Calculated properties

HSE06 hybrid DFT run on wurtzite GaN [No. 186], (Mg_Ga–Zn_Ga) defect complex, charge 0, spin 1, about Cs symmetry, nucleus: Ga with 4 N at 1.93 to 1.95 Å, 3.76 Å from the atom with the most spin, mean of 2 alike (remark: probably depends on the cell's size) finished: nuclear quadrupole coupling constant (NQCC) of gallium-69 = -5.28 MHz, ηQ = 0.65, spin-up minus spin-down electron count in the atom's Voronoi cell = -0.003 electrons, local s-channel spin population (PAW-sphere projection) = -0.003 electrons, p-projected spin magnetization within the atom's PAW sphere = -0.002 electrons, d-projected spin magnetization within the atom's PAW sphere = 0.005 electrons
PBEsol on HSE06 geometries run on beta-Ga2O3 [C2/m], Hf on Ga's site next to a vacancy of Ga, charge -1, spin 1/2, on the Ga site with 4 O at a mean 1.84 Å and the Ga site with 4 O at a mean 1.84 Å, about Cs symmetry, nucleus: Ga with 4 O at 1.83 to 1.86 Å, 4.28 Å from the atom with the most spin (remark: this charge is never the stable one) finished: nuclear quadrupole coupling constant (NQCC) of gallium-69 = 14.7 MHz, spin-up minus spin-down electron count in the atom's Voronoi cell = -0.001 electrons